{"formula": "one Zr adatom at the triangular-microfaceted B step of the Ru(0001) surface", "xc": "transition-state theory on PBEsol", "remark": "the same calculation in r2SCAN+rVV10 missed its lab check on barriers; the prefactor is assumed, and may be tenfold off", "single-path rate of adatom descent at the step via atomic exchange at 25 °C [s⁻¹]": 0.61, "single-path rate of adatom descent at the step via atomic exchange at 100 °C [s⁻¹]": 220, "single-path rate of adatom descent at the step via atomic exchange at 250 °C [s⁻¹]": 170000, "single-path rate of adatom descent at the step via atomic exchange at 400 °C [s⁻¹]": 7e+06}